{"compound": "FeTi2N3", "space_group": "P-3m1", "method": "r2SCAN meta-GGA", "formation energy [eV/atom]": -1.31}
{"compound": "Al3Cl", "space_group": "P3m1", "method": "r2SCAN+rVV10", "formation energy [eV/atom]": -0.05}
{"compound": "PbI2", "space_group": "R-3m", "method": "DFT (PBE)", "formation energy [eV/atom]": -0.67, "measured": "PbI2 (trigonal, P-3m1): formation enthalpy -175.5 kJ/mol (298 K)"}
{"compound": "K4SiSe4", "space_group": "P-42_1c", "method": "r2SCAN meta-GGA", "formation energy [eV/atom]": -1.21}
{"compound": "MgAg2In", "space_group": "Fm-3m", "method": "DFT (PBE)", "formation energy [eV/atom]": -0.16}
{"compound": "SrPbUO6", "space_group": "P2_1", "system": "spin-unpolarized", "method": "r2SCAN meta-GGA", "formation energy [eV/atom]": -2.53}
{"compound": "MnNiPt", "space_group": "Pmma", "method": "DFT (PBE)", "formation energy [eV/atom]": -0.27}
{"compound": "SrAl2P2", "space_group": "P6_3/mmc", "method": "r2SCAN meta-GGA", "formation energy [eV/atom]": -0.86}
{"compound": "WRuB2", "space_group": "Imm2", "method": "r2SCAN meta-GGA", "formation energy [eV/atom]": -0.18}
{"compound": "TlV2O5", "space_group": "Cc", "method": "r2SCAN meta-GGA", "formation energy [eV/atom]": -2.28}
{"compound": "RbMnN", "space_group": "P4/nmm", "method": "r2SCAN+rVV10", "formation energy [eV/atom]": -0.35}
{"compound": "CsCl-type MnRh", "method": "r2SCAN+rVV10", "formation energy [eV/atom]": -0.42}
{"compound": "CsLiCd2S3", "space_group": "Pmm2", "method": "HSE06 hybrid DFT", "formation energy [eV/atom]": -0.99}
{"compound": "GdLuAu2", "space_group": "Fm-3m", "method": "r2SCAN meta-GGA", "formation energy [eV/atom]": -0.87}
{"compound": "TlZrF6", "space_group": "Fm-3m", "method": "r2SCAN meta-GGA", "formation energy [eV/atom]": -3.15}
{"compound": "SrLaScO4", "space_group": "Cmc2_1", "method": "r2SCAN+U", "formation energy [eV/atom]": -3.64}